According to LDA on r2SCAN+rVV10 geometries, a freestanding ZrO2 membrane with (101) faces and 6 cation layers, derived from the tetragonal P42/nmc polymorph (indexed on a 3.6 × 3.6 × 5.2 Å cell, bare, doped with 1 La for Zr and 1 F for O per 45 Å² cell, dopants in the middle layers) (remark: not checked against measurements) has a solution energy (taking up hexagonal La2O3 and HF and giving off monoclinic ZrO2 and H2O) of -0.780 eV per La and a magnitude of the change on doping in the vacuum-level step of 0.20 eV.